{"formula": "monoclinic Pt1 Rh2 Ta2", "sg": "C2/m, #12", "xc": "r2SCAN meta-GGA", "L*": 80, "a* (CIELAB colour)": 0.00, "b* value": 1, "CIE 1976 a,b chroma": 1}
{"formula": "cubic Co1 Mn1 Pt1 Zn1", "sg": "F-43m, #216", "xc": "r2SCAN meta-GGA", "L*": 78, "a* (CIELAB colour)": 2, "b* value": -1, "CIE 1976 a,b chroma": 2}